Within r²SCAN with a full core hole, an O atom (neighbours In at 2.16 Å (which has 5 O), In at 2.17 Å (6 O), In at 2.28 Å (4 O), In at 2.59 Å (5 O); 3.4 Å from the defect) at an O vacancy (charge 0; the missing O was bonded to 2 In and 2 Ga; nearest metals In at 2.1 Å, In at 2.1 Å, Ga at 2.1 Å, Ga at 2.4 Å and In at 3.5 Å) in a-In–Ga–Zn–O with cation ratio In:Ga:Zn = 3:2:1 (broadening of 1 eV, energy axis shifted so the ZnO peak matches experiment) (remark: such values missed their lab check; a learned potential made the glass) is found to have an O K-edge XANES onset energy at σ = 0.25 Mb of 530.29 eV, a centroid energy of the O K-edge absorption spectrum between 528 and 548 eV of 537.82 eV, an energy of the 1st of 3 peaks in the oxygen K-edge X-ray absorption spectrum of 533.0 eV, an O K-edge photoabsorption peak location (no. 2 of 3) of 537.2 eV and an energy of the 3rd of 3 peaks in the O K-edge XAS spectrum of 543.6 eV.

An O atom (of a hydroxyl; neighbours Zn at 2.20 Å (which has 5 O), In at 2.25 Å (6 O), In at 2.32 Å (5 O), In at 2.46 Å (6 O); H at 0.975 Å; 0.98 Å from the defect) at interstitial H (charge +1; as a hydroxyl; nearest metals Zn at 2.6 Å, In at 2.6 Å, In at 2.7 Å, In at 2.7 Å and In at 2.8 Å) in a-In–Ga–Zn–O with cation ratio In:Ga:Zn = 5:1:3 (broadening of 1 eV, energy axis shifted so the ZnO peak matches experiment) was studied in r²SCAN with a full core hole (remark: such values missed their lab check; a learned potential made the glass), where its O K-edge XANES onset energy at σ = 0.25 Mb equals 533.41 eV, its centroid energy of the O K-edge absorption spectrum between 528 and 548 eV equals 539.27 eV, its energy of the 1st of 2 peaks in the oxygen K-edge X-ray absorption spectrum equals 536.8 eV and its O K-edge photoabsorption peak location (no. 2 of 2) equals 539.2 eV.